DFT results

orthorhombic zinc monoantimonide [Pbca], (0 0 1) surface plane, 12.1 Å thick layer by r²SCAN => surface formation energy 0.4 J/m²
hexagonal C1 In1 [P6_3/mmc], (0001) surface plane, 5.0 Å thick layer by PET-MAD-S 1.6 (machine-learned potential) => surface formation energy 0.6 J/m²
cubic thallium metal [Im-3m], (1 1 1) surface plane, 12.6 Å thick layer by PET-OMAD-S (machine-learned potential) => surface formation energy 0.4 J/m² [measured: Tl (phase not stated): mean surface energy 0.56 J/m² (553 K)]
orthorhombic titanium orthosilicate [Pmn2_1], (1 0 0) surface plane, 8.4 Å thick layer by r²SCAN (remark: doubtful: it includes the strain energy of another functional's geometry) => surface formation energy 1.6 J/m²
hexagonal lithium chloride [P6_3mc], (11-20) surface plane, 13.7 Å thick layer by GGA-PBEsol (remark: doubtful: it includes the strain energy of another functional's geometry) => surface formation energy 0.2 J/m²
AuTl2 [I4/mcm], (101) surface, 11.1 Å film by GGA-PBEsol => surface formation energy 0.4 J/m²
ε-iron monosilicide [P2_13], (0 0 1) surface plane, 11.1 Å thick layer by GGA-PBE (remark: doubtful: it includes the strain energy of another functional's geometry) => surface formation energy 2.4 J/m²
rhombohedral Al3 Ir1 [R-3m], (11-20) surface plane, 5.8 Å thick layer by GGA-PBEsol => surface formation energy 1.7 J/m²
monoclinic C3 Ca1 Cd2 N6 [C2/m], (0 1 0) surface plane, 5.3 Å thick layer by LDA (remark: doubtful: it includes the strain energy of another functional's geometry) => surface formation energy 0.7 J/m²
orthorhombic O4 Ti1 V1 [Cmmm], (0 1 0) surface plane, 13.0 Å thick layer by GGA-PBEsol => surface formation energy 0.4 J/m²
tetragonal Sb1 Se3 [P4/mmm], (1 0 0) surface plane, 11.6 Å thick layer by PET-OMAD-S (machine-learned potential) => surface formation energy 0.1 J/m²
monoclinic Bi1 Na2 O4 Sb1 [C2], (1 0 0) surface plane, 14.7 Å thick layer by GGA-PBE => surface formation energy 0.4 J/m²
trigonal Co1 Ni2 Si6 [P-3m1], (10-10) surface plane, 6.6 Å thick layer by LDA (remark: doubtful: it includes the strain energy of another functional's geometry) => surface formation energy 2.0 J/m²
tetragonal Ge1 Sb1 Zr1 [P4/nmm], (1 0 0) surface plane, 9.5 Å thick layer by GGA-PBEsol => surface formation energy 1.5 J/m²
monoclinic niobium(IV) oxide [C2/m], (1 0 0) surface plane, 18.4 Å thick layer by r²SCAN => surface formation energy 1.5 J/m²
orthorhombic In2 Pt1 Sr1 [Cmcm], (0 0 1) surface plane, 3.9 Å thick layer by MACE-MPA-0 (machine-learned potential) => surface formation energy 0.7 J/m²